DFT results

RhAg7 (Fm-3m) was studied in DFT-r2SCAN, where its interband contribution to ε2 at 3 eV equals 4.8 and its interband contribution to ε2 at 5 eV equals 3.8.
Within DFT-r2SCAN, Zr6CoPd2 (P-62m) is found to have an interband contribution to ε2 at 3 eV of 15 and an interband contribution to ε2 at 5 eV of 9.3.
Ba2SrGe2 (Immm) was studied in DFT-r2SCAN, where its interband contribution to ε2 at 0.5 eV equals 6.8, its interband contribution to ε2 at 0.75 eV equals 9.2, its interband contribution to ε2 at 1 eV equals 8.9, its interband contribution to ε2 at 1.25 eV equals 9.7, its interband contribution to ε2 at 1.5 eV equals 17 and its interband contribution to ε2 at 2 eV equals 17.
Within DFT-r2SCAN, L10 FeNi (P4/mmm) is found to have an interband contribution to ε2 at 3 eV of 15 and an interband contribution to ε2 at 5 eV of 5.1.
Within DFT-r2SCAN, PdAgAuBi (F-43m) is found to have an interband contribution to ε2 at 0.5 eV of 6.1, an interband contribution to ε2 at 0.75 eV of 6.8, an interband contribution to ε2 at 1 eV of 19, an interband contribution to ε2 at 1.25 eV of 35, an interband contribution to ε2 at 1.5 eV of 32 and an interband contribution to ε2 at 2 eV of 38.
Within DFT-r2SCAN, YMgRh4Al2 (P4/mmm) is found to have an interband contribution to ε2 at 3 eV of 14 and an interband contribution to ε2 at 5 eV of 7.8.
Zr5Pb3Se (P63/mcm) was studied in DFT-r2SCAN, where its interband contribution to ε2 at 3 eV equals 16 and its interband contribution to ε2 at 5 eV equals 12.
La2Pd21Si6 (Fm-3m) was studied in DFT-r2SCAN, where its interband contribution to ε2 at 3 eV equals 12 and its interband contribution to ε2 at 5 eV equals 6.0.
Within DFT-r2SCAN, Ti6CoTe2 (P-62m) is found to have an interband contribution to ε2 at 0.5 eV of 33, an interband contribution to ε2 at 0.75 eV of 52, an interband contribution to ε2 at 1 eV of 44, an interband contribution to ε2 at 1.25 eV of 35, an interband contribution to ε2 at 1.5 eV of 27 and an interband contribution to ε2 at 2 eV of 20.
Hf2Ga2Al3 (C2/m) was studied in DFT-r2SCAN, where its interband contribution to ε2 at 0.5 eV equals 33, its interband contribution to ε2 at 0.75 eV equals 29, its interband contribution to ε2 at 1 eV equals 28, its interband contribution to ε2 at 1.25 eV equals 31, its interband contribution to ε2 at 1.5 eV equals 30 and its interband contribution to ε2 at 2 eV equals 21.
Within DFT-r2SCAN, Ca2PtGeSi2 (Fmmm) is found to have an interband contribution to ε2 at 0.5 eV of 42, an interband contribution to ε2 at 0.75 eV of 32, an interband contribution to ε2 at 1 eV of 15, an interband contribution to ε2 at 1.25 eV of 8.0, an interband contribution to ε2 at 1.5 eV of 8.4 and an interband contribution to ε2 at 2 eV of 11.
Within DFT-r2SCAN, Mg3Pd12Cu (P4/mmm) is found to have an interband contribution to ε2 at 0.5 eV of 85, an interband contribution to ε2 at 0.75 eV of 54, an interband contribution to ε2 at 1 eV of 29, an interband contribution to ε2 at 1.25 eV of 22, an interband contribution to ε2 at 1.5 eV of 20 and an interband contribution to ε2 at 2 eV of 15.